crystal  method  remark  total dielectric constant (electronic + ionic)
non-crystalline (ZnO)₀.₆₉₈(SnO₂)₀.₂₄₃(Ga₂O₃)₀.₀₅₈  r²SCAN  a learned potential made the glass  14.1
non-crystalline (ZnO)₀.₇₉₄(WO₃)₀.₁₄₈(In₂O₃)₀.₀₅₈  r²SCAN  a learned potential made the glass  14.3